DFT results

intermetallic Au₇Zn₂Al (C2/c) was studied in DFT-r2SCAN, where its ΔEf equals -0.20 eV/atom.
intermetallic Mg₅Pd₂AuIn₂ (P4/mbm) was studied in DFT-r2SCAN, where its ΔEf equals -0.42 eV/atom.
AgBi₃O₂(PO₄)₂ (P1) was studied in DFT-r2SCAN, where its K/G equals 2.21, its longitudinal elastic wave velocity (vl) equals 3.70 km/s, its vt equals 1.96 km/s, its average elastic wave velocity vm equals 2.19 km/s, its characteristic Debye temperature Θ equals 270 K and its minimum lattice thermal conductivity κ_min equals 0.73 W m-1 K-1.
Within DFT-r2SCAN, intermetallic La₂PdIn₃ (Pmm2) is found to have a Re(ε) at 633 nm of -0.08 and an imaginary part of the dielectric constant at a wavelength of 633 nm of 17.
intermetallic Sc₆Co₅Pt (Cmmm) was studied in DFT-r2SCAN, where its magnetization M equals 0.14 μB/atom.
SrIn₂N₂ (strontium indium nitride) (P6₃/mmc) was studied in DFT-r2SCAN, where its K/G equals 1.57, its longitudinal elastic wave velocity (vl) equals 5.29 km/s, its vt equals 3.11 km/s, its average elastic wave velocity vm equals 3.45 km/s, its characteristic Debye temperature Θ equals 395 K and its minimum lattice thermal conductivity κ_min equals 0.95 W m-1 K-1.
Within DFT-r2SCAN, SiI₃ (R3̄) is found to have an electronic band gap at the r2SCAN level without SOC of 3.14 eV.
MnFe₂CuN (manganese iron copper nitride) (P4/mmm) was studied in DFT-r2SCAN, where its wavelength of the reflectance dip equals 450 nm and its reflectance at the local minimum of the reflection spectrum equals 40 %.
Within DFT-r2SCAN, intermetallic ZrNiPdAl₅ (I4mm) is found to have a cell volume per atom of 15.2 Å³/atom.
(NH₄)₂PO₃F (Pna2₁) was studied in r2SCAN+rVV10, where its electron density-of-states effective mass equals 0.54 m₀, its NC (300 K) equals 9.9e+18 cm⁻³, its energy distance from the lowest conduction band to the next equals 1.08 eV, its mh equals 8.8 m₀, its effective hole mass for density of states calculations equals 9.8 m₀ and its effective density of states for holes at T = 300 K equals 7.7e+20 cm⁻³.
Ti3AuZn2 (P4/mmm) was studied in DFT-r2SCAN, where its DOS at EF with SOC equals 0.52 per eV per atom.
Within DFT-HSE06, Tb6RhBr10 (P-1) (remark: 4f levels left out) is found to have a theoretical band gap of 0.44 eV.
intermetallic ScMgInAl (Pmmm) was studied in DFT-r2SCAN, where its C44 equals 61.7 GPa, its C55 equals 62.5 GPa and its C66 equals 58.8 GPa.
Within r2SCAN+U, CoSc₂O₄ (cobalt scandium oxide) (Fd3̄m) is found to have a band gap pressure coefficient of -8.5 meV/GPa, a theoretical hydrostatic deformation potential of the gap (dE_g/dlnV) of 1.41 eV, a theoretical derivative of the smallest direct gap with respect to ln V of 1.38 eV, a volume scaling exponent of the magnetic moment of 0.04 and an incompressibility K of 165 GPa.
Within r2SCAN+rVV10, NbVSe₄ (niobium vanadium selenide) (P2/m) is found to have a C46 of -0.2 GPa.
Within r2SCAN+rVV10, SrBi2Cu2O4Se2 (I4/mmm) is found to have a ΔEf of -1.22 eV/atom.